DFT results

| Crystal | System | Functional | Remark | Result |
|---|---|---|---|---|
| reaction Ru(cymene)(tmm)* → Ru(cymene)* + tmm* on Ru(0001) | cymene: p-cymene, tmm: trimethylenemethane | rev-vdW-DF2 | this method missed its lab check; the path may rise further; only an estimate, as no saddle converged | activation energy from the adsorbed reactant 1.33 eV; TS energy vs. gas-phase reactant -0.47 eV |
| cleavage of chlorine from surface-bound MoOCl₂, with MoOCl and Cl both staying adsorbed, on tetragonal MoSi₂(112) terminated by silicon | - | RPBE//rev-vdW-DF2 | - | activation energy from the adsorbed reactant 0.04 eV |
| H₂O* → OH* + H* step on ruthenium/silicon-terminated CsCl-type RuSi(110) | - | RPBE//rev-vdW-DF2 | - | activation energy from the adsorbed reactant 0.90 eV; TS energy vs. gas-phase reactant 0.84 eV |
| CH₃C(O)₂CC(C)O(ads) → CH₃C(O)O(ads) + CC(C)O(ads) on Mo(110) | - | r2SCAN+rVV10//rev-vdW-DF2 | the same calculation in rev-vdW-DF2 missed its lab check | activation energy from the adsorbed reactant 0.57 eV |
| reaction AlH(acac)* → Al(acac)* + H* on Al/Ir-terminated IrAl(110) | acac: acetylacetonate | rev-vdW-DF2 | this method missed its lab check; a bond is so stretched that an adsorbate may be little more than its pieces | activation energy from the adsorbed reactant 0.18 eV |
| elementary step SiIOCH(CH₂N(CH₃)₂)(CH₃)* → SiOCH(CH₂N(CH₃)₂)(CH₃)* + I* on NiSi(111) with mixed Ni/Si termination | - | RPBE//rev-vdW-DF2 | - | activation energy from the adsorbed reactant 0.05 eV |
| the reaction CH3N(C)CH2CH2N(CH3)CH3* → CH3N(C)CH2CH2N(CH2)CH3* + H* on Al/Ni-terminated NiAl(110) | - | optB88-vdW//rev-vdW-DF2 | the same calculation in rev-vdW-DF2 missed its lab check | activation energy from the adsorbed reactant 1.54 eV |
| decomposition of adsorbed Ta(CH₃CH(CH₂)CH₃)Cl₄ into adsorbed TaCl₄ and adsorbed CH₃CH(CH₂)CH₃ on the Al-terminated (110) surface of Al₃Ta | - | rev-vdW-DF2 | this method missed its lab check | activation energy from the adsorbed reactant 0.47 eV |
| CHCCCH(ads) → 2 CHC(ads) on IrSi(011) (Si termination, cell axes b < a < c) | - | r2SCAN+rVV10//rev-vdW-DF2 | the same calculation in rev-vdW-DF2 missed its lab check; the barrier may be too low, as DFT didn't follow the whole path | activation energy from the adsorbed reactant 1.82 eV; TS energy vs. gas-phase reactant -1.68 eV |
| Cl–H bond cleavage in adsorbed HCl on Cu(111), leaving Cl* and H* | - | optB88-vdW//rev-vdW-DF2 | the same calculation in rev-vdW-DF2 missed its lab check | activation energy from the adsorbed reactant 0.25 eV; TS energy vs. gas-phase reactant 0.03 eV |
| splitting of chemisorbed AlClF into adsorbed AlF and a chlorine adatom on Al-terminated Al₃Ti(110) | - | rev-vdW-DF2 | this method missed its lab check | activation energy from the adsorbed reactant 0.45 eV |
| splitting of chemisorbed BBB into adsorbed B2 and a boron adatom on Si-terminated NbSi₂(101̄2) | - | r2SCAN+rVV10//rev-vdW-DF2 | the same calculation in rev-vdW-DF2 missed its lab check; the surface itself rearranges; the saddle has no imaginary mode on a rigid slab | activation energy from the adsorbed reactant 0.47 eV |
| the reaction NHN* → NH* + N* on Mo/N-terminated β-Mo2N(001) | - | rev-vdW-DF2 | this method missed its lab check | activation energy from the adsorbed reactant 1.04 eV |
| CO* → C* + O* on Ir(111) | - | rev-vdW-DF2 | this method missed its lab check | activation energy from the adsorbed reactant 3.12 eV; TS energy vs. gas-phase reactant 0.94 eV |
| cleavage of adsorbed SiBrCl₃ into adsorbed SiBrCl₂ and one Cl adatom on the Si-terminated (021) face of TiSi₂ in the C49 structure (lattice constants ordered a < c < b) | - | r2SCAN+rVV10//rev-vdW-DF2 | the same calculation in rev-vdW-DF2 missed its lab check | activation energy from the adsorbed reactant 0.73 eV; TS energy vs. gas-phase reactant 0.34 eV |
| CH₃C(O)CHCHCHC* → CH₂C(O)CHCHCHC* + H* on Rh(211) | - | optB88-vdW//rev-vdW-DF2 | the same calculation in rev-vdW-DF2 missed its lab check | activation energy from the adsorbed reactant 0.83 eV |
| reaction Al(hfac)I2* → AlI2* + hfac* on Al-terminated θ-CuAl2(001) | hfac: hexafluoroacetylacetonate | rev-vdW-DF2 | this method missed its lab check; an adsorbate has partly split | activation energy from the adsorbed reactant 0.70 eV |
| the reaction COOH* → CO2* + H* on N-terminated ε-TaN(10-11) | - | r2SCAN+rVV10//rev-vdW-DF2 | the same calculation in rev-vdW-DF2 missed its lab check | activation energy from the adsorbed reactant 0.33 eV |